First-principles data

| compound | system | functional | remark | vacuum work function [eV] |
|---|---|---|---|---|
| NbW3S8 | sheet, +2.4% uniaxial strain along a shortest lattice vector, other dimensions held | DFT (PBE) | - | 5.8 |
| Mo2ReS5Se | 2D sheet, +2% uniaxial strain along the shortest lattice vector | WC | doubtful | 4.4 |
| TaWS3Se | sheet, +2% uniaxial strain in its plane, at right angles to a shortest lattice vector, other dimensions held | RPBE | doubtful | 5.5 |
| Nb2Se2STe | sheet, -1% uniaxial strain in its plane, at right angles to a shortest lattice vector | DFT (PBEsol) | doubtful | 5.3 |
| SnPtTe4 | 2D sheet | DFT (PBEsol) | - | 4.7 |
| TaNbTe4 | 2D sheet | DFT (PBEsol) | - | 5.0 |
| TiGePTe2 | sheet, -1% biaxial strain in its plane | DFT (PBEsol) | doubtful | 4.9 |
| TiSn2Se6 | 2D sheet, +1.5% uniaxial strain along the shortest lattice vector | DFT (PBEsol) | - | 5.7 |